DFT results

When the chalcopyrite copper aluminium disulphide (110) surface (I4̄2d) (9.4 Å thick film) is calculated with r²SCAN, the CBM depth below vacuum is 4.0 eV.
When a Si_Ga center (site 1 of 3) in AlGa₃N₄ (Pm) (1/12 substitution) is calculated with LDA (remark: doubtful: it includes the strain energy of another functional's geometry), the energy of substitution is 0.3 eV.
When a Zn_Al center (site 2 of 3) in GaAl₃O₆ (R3) (1/12 substitution) is calculated with GGA-PBE, the cell spin magnetic moment is 0.999 Bohr magnetons and the maximum atom-resolved spin moment is 0.100 Bohr magnetons.
When a neutral V_Ir center in iridium monosilicide (P2₁3) (32-site supercell) is calculated with GGA-PBEsol, the mean radial displacement of the defect's first coordination shell (positive outward) is -0.047 angstrom and the largest displacement of a host atom is 0.179 angstrom.
We ran r²SCAN on ZnMgSe₂ (R3̄m) (remark: doubtful) and found that its orientationally averaged effective hole mass (harmonic average) is 0.564 m_e.
We ran PBE0@PBE on the aluminum(III) oxide (112̄0) surface (R3̄) (4.8 Å thick film) and found that its E_vac − E_VBM is 8.7 eV.
When the (100) surface of GeSiN2O (P21) (9.6 Å film) is calculated with GGA-PBEsol, the E_vac − E_VBM is 6.8 eV.
When a Bi_Ge center in SnMg₂GeO₆ (R3) (1/4 substitution) is calculated with SevenNet-l3i5 (machine-learned potential), the energy of substitution is 3.0 eV.
When ZrHf₃Sr₂Ba₂O₁₂ (P1̄) is calculated with GGA-PBE, the conduction-band effective mass is 0.58 m_e.
We ran vdW-DF-C09 on chalcopyrite CaGeN₂ and found that its formation energy from the elements is -1.0 eV per atom.
When the GeSi₃ (100) surface (C2/m) (6.3 Å film with H-terminated surfaces) is calculated with GGA-PBEsol, the nucleus-to-nucleus film thickness excluding hydrogen atoms is 3.878 angstrom and the smallest separation between two non-hydrogen atoms is 2.344 angstrom.
We ran r²SCAN on WNbCN (Pmma) and found that its D(E) averaged from about 0.4 eV below to about 0.4 eV above EF is 0.216 states/eV per atom.
When TiZrSeS₃ (Amm2) is calculated with MACE-MPA-0 (machine-learned potential), the average volume per atom is 22 Å^3/atom.
When the (010) surface of SrCaH4 (Pmc21) (6.9 Å film) is calculated with BLYP+D3(BJ), the CBM depth below vacuum is 0.5 eV.
We ran GGA-PBE on a neutral Co_Ni center in Al₂NiCo (Pmma) (32-site supercell) and found that its D(E) averaged from about 0.4 eV below to about 0.4 eV above EF is 0.538 states/eV per atom, its degree of spin polarisation around EF is 1.16 %, its cell spin magnetic moment is 1.72 Bohr magnetons and its maximum atom-resolved spin moment is 0.504 Bohr magnetons.
We ran PET-OMAD-S (machine-learned potential) on InAl₃CdMgS₈ (R3m) and found that its average volume per atom is 20 Å^3/atom.